DFT results

TiB (space group Pnma) was studied in PBEsol, where its density of states within about 0.4 eV of the Fermi level equals 0.541 states/eV per atom.

antiperovskite La3InN (space group Pm-3m) was studied in r2SCAN, where its density of states within about 0.4 eV of the Fermi level equals 0.492 states/eV per atom and its highest zone-centre vibration of the computed cell equals 331.5 cm⁻¹.

NbReMo2Se8 (space group Pmm2) (+1.5% biaxial strain in the (010) plane) was studied in rev-vdW-DF2, where its density of states within about 0.4 eV of the Fermi level equals 0.439 states/eV per atom.

hexagonal VTa2N3 (space group No. 190) was studied in LDA, where its density of states within about 0.4 eV of the Fermi level equals 0.285 states/eV per atom.

inverse perovskite AlSc3C was studied in rSCAN (remark: doubtful: the average over energy may be far from the value at the Fermi level itself, and can even change the other way), where its density of states within about 0.4 eV of the Fermi level equals 0.276 states/eV per atom.

Ti6NbMoC4 (space group R3m) was studied in r2SCAN, where its density of states within about 0.4 eV of the Fermi level equals 0.687 states/eV per atom.

Within PBEsol, W5Mo (space group Cmmm) is found to have a density of states within about 0.4 eV of the Fermi level of 0.516 states/eV per atom.

Within AM05, trigonal Ti5NbC6 (space group No. 164) is found to have a density of states within about 0.4 eV of the Fermi level of 0.227 states/eV per atom.

Within BEEF-vdW, tetragonal ordered Ta0.5Nb0.5Co2Al3 (space group No. 139) (-1% biaxial strain in the (100) plane) is found to have a density of states within about 0.4 eV of the Fermi level of 0.533 states/eV per atom, an energy relative to the unstrained cell of 2.676 meV/atom and a mean in-plane stress, positive in tension of -3.080 GPa.

orthorhombic RhBaSiGe2 (space group No. 42) was studied in HSE06, where its density of states within about 0.4 eV of the Fermi level equals 0.349 states/eV per atom and its energy of mixing from BaRhGe3 and BaRhSi3 in the I4mm structure equals 17.54 meV/atom.

Nb6RhAu (space group Pm-3) was studied in LDA, where its density of states within about 0.4 eV of the Fermi level equals 0.988 states/eV per atom, its shear modulus (Hill average) equals 87.72 GPa, its Young's modulus (Hill average) equals 232.5 GPa, its highest zone-centre vibration of the computed cell equals 273.8 cm⁻¹, its Poisson's ratio (Hill average) equals 0.325 and its longitudinal speed of sound in a polycrystal equals 5.618 km/s.

monoclinic ordered YSn0.5Ge0.5 (space group No. 6) was studied in rev-vdW-DF2, where its density of states within about 0.4 eV of the Fermi level equals 0.540 states/eV per atom and its energy of mixing from YSn and YGe in the Cmcm structure equals 26.26 meV/atom.

tetragonal NbTiZr2Ge2 (space group No. 115) was studied in rev-vdW-DF2, where its density of states within about 0.4 eV of the Fermi level equals 0.630 states/eV per atom.

Within rVV10, monoclinic Sn3TiSe8 (space group No. 10) (+3.6% uniaxial strain along [100], other dimensions held) is found to have a density of states within about 0.4 eV of the Fermi level of 0.378 states/eV per atom, an energy relative to the unstrained cell of 9.206 meV/atom and a uniaxial stress, positive in tension of 3.040 GPa.

orthorhombic Bi3AuCu2Mg6 (space group No. 71) was studied in BEEF-vdW (remark: doubtful), where its density of states within about 0.4 eV of the Fermi level equals 0.392 states/eV per atom.

tetragonal PtV (space group No. 129) was studied in r2SCAN, where its density of states within about 0.4 eV of the Fermi level equals 0.836 states/eV per atom and its highest zone-centre vibration of the computed cell equals 283.7 cm⁻¹.

ZrPtSe2Te2 (space group Pm) was studied in r2SCAN, where its density of states within about 0.4 eV of the Fermi level equals 0.166 states/eV per atom.

monoclinic HfScGe4 (space group No. 6) was studied in r2SCAN+SOC, where its density of states within about 0.4 eV of the Fermi level equals 0.279 states/eV per atom.

Within PBEsol, Cr3MoRu2 (space group R-3m) is found to have a density of states within about 0.4 eV of the Fermi level of 0.801 states/eV per atom, a shear modulus (Hill average) of 125.1 GPa, a Young's modulus (Hill average) of 327.3 GPa, a highest zone-centre vibration of the computed cell of 429.5 cm⁻¹, an energy of mixing from Cr2Ru and Mo2Ru in the Fd-3m structure of 25.49 meV/atom and a Poisson's ratio (Hill average) of 0.308.

monoclinic La3AsPSe (space group No. 15) was studied in HSE06, where its density of states within about 0.4 eV of the Fermi level equals 0.276 states/eV per atom, its shear modulus (Hill average) equals 45.98 GPa, its Young's modulus (Hill average) equals 114.3 GPa, its highest zone-centre vibration of the computed cell equals 247.6 cm⁻¹, its energy of mixing from La3As2Se and La3P2Se in the Immm structure equals 1.857 meV/atom and its Poisson's ratio (Hill average) equals 0.244.

α-Sn (space group Fd-3m) was studied in PBEsol+SOC, where its density of states within about 0.4 eV of the Fermi level equals 0.092 states/eV per atom.

Within HSE06, tetragonal ordered ZrVSi0.25Ge0.75 (space group No. 107) is found to have a density of states within about 0.4 eV of the Fermi level of 0.341 states/eV per atom.

triclinic PbSnCd2PSb3 (space group No. 1) was studied in LAK, where its density of states within about 0.4 eV of the Fermi level equals 0.090 states/eV per atom.

Within TM, hexagonal Sn2Ba (space group No. 194) is found to have a density of states within about 0.4 eV of the Fermi level of 0.347 states/eV per atom.